First-principles data

1. TeF6 in #229, at 6 GPa: evGW0@r2SCAN calculated minimum vertical band gap 11.08 eV
2. Cd3Au4Zr2 in #164: r²SCAN average DOS within approximately ±0.2 eV of the Fermi level 0.417 states/eV per atom, isotropic shear modulus μ (Hill approximation) 30.97 GPa, Young's modulus (Voigt–Reuss–Hill average) 85.56 GPa, c11 193.9 GPa, c12 102.6 GPa, c13 79.94 GPa
3. AlIn3As2Sb2 in #156: MACE-MPA-0 (machine-learned potential) c44 17.16 GPa, isotropic Poisson ratio (VRH) 0.311, Vickers hardness HV from an empirical formula 2.932 GPa, longitudinal sound speed in the polycrystalline material 3.727 km s⁻¹, polycrystalline transverse sound velocity 1.951 km s⁻¹, Debye temperature from elastic constants 206.6 K
4. In2Li2YCa in #164: PET-OMat-S (machine-learned potential) bulk modulus K 31 GPa
5. ZnBeSeTe in #46: HSE volume 23 Å³ per atom
6. B2Br3I3 in #174, at 1 GPa: GW (G₀W₀@PBEsol) calculated minimum vertical band gap 4.549 eV
7. Ni4Nb in #87: HISS+SOC calculated Eg 0.0 eV
8. HgPb4Se5 in #139: PET-MAD-S 1.6 (machine-learned potential) volume 29 Å³ per atom
9. PtVTiS6 in #8, ε_biax = -2% in the (010) plane: BEEF-vdW maximum atom-resolved spin moment 1.030 μ_B, E_strained − E_unstrained 3.861 meV/atom, avg. in-plane stress (+ = tension) -1.399 GPa
10. MgLaPd in P-62m: r²SCAN average DOS within approximately ±0.2 eV of the Fermi level 0.703 states/eV per atom
11. GeSn11 in #157: HSE calculated Eg 0.0 eV
12. GaIn3As3P in #8: PET-MAD-S 1.6+D3(BJ) (machine-learned potential) formation energy from the elements -0.4 eV per atom